Calculated properties

[r²SCAN] Au1 Cu5 La6 [Immm]: reflectance at a wavelength of 450 nm = 48 %, reflectance at a wavelength of 550 nm = 53 %, reflectance at a wavelength of 633 nm = 51 %, reflectance at a wavelength of 650 nm = 52 %
[r²SCAN] Pd2P [Fm-3m]: reflectance at a wavelength of 450 nm = 28 %, reflectance at a wavelength of 550 nm = 47 %, reflectance at a wavelength of 633 nm = 61 %, reflectance at a wavelength of 650 nm = 63 %
[r²SCAN] Hf3Ni4Ge4 [Immm]: reflectance at a wavelength of 450 nm = 47 %, reflectance at a wavelength of 550 nm = 48 %, reflectance at a wavelength of 633 nm = 49 %, reflectance at a wavelength of 650 nm = 49 %
[r²SCAN] Hf4PtGe [P4/mcc]: reflectance at a wavelength of 450 nm = 48 %, reflectance at a wavelength of 550 nm = 51 %, reflectance at a wavelength of 633 nm = 51 %, reflectance at a wavelength of 650 nm = 51 %
[r²SCAN] Ir1 Zr1 [Cmcm]: reflectance at a wavelength of 450 nm = 48 %, reflectance at a wavelength of 550 nm = 51 %, reflectance at a wavelength of 633 nm = 53 %, reflectance at a wavelength of 650 nm = 54 %
[r²SCAN] Ag4 Al5 [Cm]: reflectance at a wavelength of 450 nm = 76 %, reflectance at a wavelength of 550 nm = 76 %, reflectance at a wavelength of 633 nm = 76 %, reflectance at a wavelength of 650 nm = 76 %
[r²SCAN] Y2Rh3CuGa4 [P-4m2]: reflectance at a wavelength of 450 nm = 53 %, reflectance at a wavelength of 550 nm = 49 %, reflectance at a wavelength of 633 nm = 60 %, reflectance at a wavelength of 650 nm = 62 %
[r²SCAN] La2In2Sn [C2/m]: reflectance at a wavelength of 450 nm = 49 %, reflectance at a wavelength of 550 nm = 51 %, reflectance at a wavelength of 633 nm = 50 %, reflectance at a wavelength of 650 nm = 51 %
[r²SCAN] Ir3 Rh1 Si4 Y2 [P-4m2]: reflectance at a wavelength of 450 nm = 43 %, reflectance at a wavelength of 550 nm = 51 %, reflectance at a wavelength of 633 nm = 54 %, reflectance at a wavelength of 650 nm = 54 %
[r²SCAN] Ag1 Au2 Zn8 [Immm]: reflectance at a wavelength of 450 nm = 66 %, reflectance at a wavelength of 550 nm = 70 %, reflectance at a wavelength of 633 nm = 77 %, reflectance at a wavelength of 650 nm = 78 %
[r²SCAN] Sc2IrPdIn4 [Amm2]: reflectance at a wavelength of 450 nm = 51 %, reflectance at a wavelength of 550 nm = 50 %, reflectance at a wavelength of 633 nm = 54 %, reflectance at a wavelength of 650 nm = 56 %
[r²SCAN] B1 Ge1 Nb2 [P63/mmc]: reflectance at a wavelength of 450 nm = 48 %, reflectance at a wavelength of 550 nm = 48 %, reflectance at a wavelength of 633 nm = 47 %, reflectance at a wavelength of 650 nm = 47 %
[r²SCAN+rVV10] Au1 Cl6 Fr2 Tl1 [Fm-3m]: reflectance at a wavelength of 450 nm = 2 %, reflectance at a wavelength of 550 nm = 29 %, reflectance at a wavelength of 633 nm = 38 %, reflectance at a wavelength of 650 nm = 36 %
[r²SCAN] Cu1 Ge3 La2 [P-6m2]: reflectance at a wavelength of 450 nm = 51 %, reflectance at a wavelength of 550 nm = 53 %, reflectance at a wavelength of 633 nm = 58 %, reflectance at a wavelength of 650 nm = 57 %
[r²SCAN] Fe9 Rh7 [Pm-3m]: reflectance at a wavelength of 450 nm = 59 %, reflectance at a wavelength of 550 nm = 57 %, reflectance at a wavelength of 633 nm = 54 %, reflectance at a wavelength of 650 nm = 53 %
[r²SCAN] Ba2 In3 Pd4 Sn1 [P-4m2]: reflectance at a wavelength of 450 nm = 40 %, reflectance at a wavelength of 550 nm = 69 %, reflectance at a wavelength of 633 nm = 72 %, reflectance at a wavelength of 650 nm = 72 %
[r²SCAN] Fe1 Ir4 Rh1 [Pmmm]: reflectance at a wavelength of 450 nm = 72 %, reflectance at a wavelength of 550 nm = 75 %, reflectance at a wavelength of 633 nm = 75 %, reflectance at a wavelength of 650 nm = 75 %
[r²SCAN] Al1 In1 Y1 [P-6m2]: reflectance at a wavelength of 450 nm = 56 %, reflectance at a wavelength of 550 nm = 55 %, reflectance at a wavelength of 633 nm = 53 %, reflectance at a wavelength of 650 nm = 54 %
[r²SCAN] Ge1 Pd2 Sr1 [P63/mmc]: reflectance at a wavelength of 450 nm = 42 %, reflectance at a wavelength of 550 nm = 47 %, reflectance at a wavelength of 633 nm = 60 %, reflectance at a wavelength of 650 nm = 66 %
[r²SCAN] As2 Cu4 Eu1 [R-3m]: reflectance at a wavelength of 450 nm = 43 %, reflectance at a wavelength of 550 nm = 46 %, reflectance at a wavelength of 633 nm = 45 %, reflectance at a wavelength of 650 nm = 45 %
[r²SCAN+rVV10] Ag1 S1 Se1 Te1 Tl1 Zr1 [P21/m]: reflectance at a wavelength of 450 nm = 38 %, reflectance at a wavelength of 550 nm = 42 %, reflectance at a wavelength of 633 nm = 39 %, reflectance at a wavelength of 650 nm = 38 %
[r²SCAN+rVV10] Ba2 Bi4 In2 La1 [C2/m]: reflectance at a wavelength of 450 nm = 48 %, reflectance at a wavelength of 550 nm = 46 %, reflectance at a wavelength of 633 nm = 42 %, reflectance at a wavelength of 650 nm = 42 %
[r²SCAN] Au4 Bi1 Sb1 [F-43m]: reflectance at a wavelength of 450 nm = 57 %, reflectance at a wavelength of 550 nm = 53 %, reflectance at a wavelength of 633 nm = 51 %, reflectance at a wavelength of 650 nm = 51 %
[r²SCAN] Ba2 Rh1 Zn1 [P21/m]: reflectance at a wavelength of 450 nm = 55 %, reflectance at a wavelength of 550 nm = 48 %, reflectance at a wavelength of 633 nm = 46 %, reflectance at a wavelength of 650 nm = 46 %